1. amorphous In-Ga-Zn oxide (In:Ga:Zn = 1:1:4), Ga atom (bonded to 4 O; 3.05 Å from the defect) at interstitial H (charge -1; as a hydroxyl; nearest metals Zn at 2.4 Å, Zn at 2.6 Å, Zn at 2.6 Å, Ga at 2.7 Å and In at 2.7 Å): LAK on r²SCAN geometries (remark: such values missed their lab check; a learned potential made the glass; the structure isn't a minimum in HSE06; it may ionize in a larger cell; metals trap two of the electrons, and in HSE06 such forms are almost never as stable as charge +1) ⁷¹Ga quadrupolar coupling constant C_Q -15.9 MHz
2. gas-phase electron-impact dissociative ionization CClI + e⁻ → I⁺ + CCl + 2e⁻: r²SCAN-D4//ωB97X-D3(BJ) thermochemical onset at 0 K 12.40 eV
3. hydrogenated amorphous silicon nitride (a-SiN:H, 20 at.% H, Si44N62H26 supercell), reaction Si-H + H2 → Si-H + H2 of one molecule with one Si-H bond, at one 1.47 Å bond picked for a low product, with the attacked Si bonded to 1 H and 3 N, and the leaving H to 1 Si, in the product: r²SCAN+rVV10 (remark: the glass is a bond-switching model) attacked-Si Bader charge 2.96 e, atoms-in-molecules (AIM) net charge of the molecule's attacking hydrogen -0.66 e
4. Mo(110), with half a layer of O in threefold hollows (2×1), surface Mo atom (bonded to O and 10 Mo, and to N of the adsorbate; 0.9 Å below the adsorbate-free surface's top heavy atom) beside intact adsorbed HfCp(NMe2)3, coverage 0.89 per nm²: r²SCAN ΔSCF on r²SCAN+rVV10 geometries (remark: its lab check passed, but had no case like this; at best metastable, as a reacted form is lower) molybdenum 3d5/2 electron binding energy below the Fermi level after calibration against a single experimental peak 228.14 eV, Mo 3d5/2 chemical shift referenced to the substrate's own Mo 3d5/2 line 0.25 eV, initial-state Mo 3d5/2 chemical shift referenced to the substrate signal 0.43 eV, Mo 3d5/2 final-state shift vs. the substrate line -0.18 eV
5. atomic F adsorbed on Si-terminated C49-TiSi2(021) (axes a < c < b): rev-vdW-DF2 ΔE_ZPE upon adsorption 0.05 eV, sum of net atomic Bader charges over the adsorbate -0.86 e, work function change upon adsorption at one adsorbate per 1.36 nm² -0.02 eV, highest harmonic vibrational frequency of the adsorbate 489 cm⁻¹
6. Pd2Si (dipalladium silicide) (space group P-62m): RPBE on rescaled r²SCAN geometries (remark: not checked against measurements) bulk ballistic conductance per unit area along [2-1-10] at 300 K 0.359 ×10¹⁵ S/m²
7. amorphous TiO2 with 4.1 OH per nm², tetrakis(tert-butoxo)hafnium adsorbed, 1.46 nm² cell: optB88-vdW//r²SCAN+rVV10 (remark: not checked against measurements; crowded by its periodic images; one patch of a glass that a learned potential made) molecular adsorption energy (negative if bound) -2.66 eV
8. the reaction SiH3Cl* → SiH3* + Cl* on Ni/Si-terminated NiSi(010) (axes b < a < c): rev-vdW-DF2 (remark: not checked against measurements; a pose with a barely broken bond is lower) ΔE_rxn (species adsorbed separately) -0.50 eV
9. aqueous reaction between the HF2⁻ anion and Si(CH2SiH3)(OH)2-CH2SiH3 (a cluster analogue of SiC or SiCO) that breaks the Si–C linkage, extra explicit waters: 3, etchant: 1 M, mechanism: associative: ωB97M-V/C-PCM//B3LYP-D4 (remark: this method missed its lab check; the change with temperature is unreliable) log₁₀(k_TST/s⁻¹) per bond (80 °C, [etchant] = 1 M) -10.3
10. bare (111) face of copper, reaction RuO4 → RuO3* + O* at a full inhibitor layer of pyrrole (bound by pyrrole → C4H4N* + ½ H2; 4.0 per nm²), less one molecule per cell,, 1.48 nm² surface unit cell: r²SCAN+rVV10 (remark: not checked against measurements; a structure isn't fully relaxed) ΔE_rxn (separated reactants → adsorbed products) -2.90 eV
11. hexafluorobutadiene adsorbed on α-quartz SiO2(0001) with 9.7 geminal silanols per nm², coverage 0.70 × 10¹⁴ cm⁻², molecular state: r²SCAN+rVV10 adsorbate charge state from Bader charge analysis (net charge, electron gain negative) -0.02 e, change in vacuum level on adsorption 0.04 eV
12. Te-substitutional N in freestanding ML GaTe: r²SCAN+rVV10 (remark: a lower bound, as the guest's own compounds aren't counted; not checked against measurements) energy of formation when neutral, gallium-rich, taking nitrogen from N2 gas 1.15 eV, energy of formation when neutral, tellurium-rich, taking nitrogen from N2 gas 1.87 eV